[rev-vdW-DF2] CHCHCHCC/Ru(10-11): shortest C-Ru distance (adsorbate C, surface Ru) = 2.03 angstrom, maximum C–C bond distance in the adsorbate = 1.46 angstrom, r(C–H) within the adsorbate = 1.10 angstrom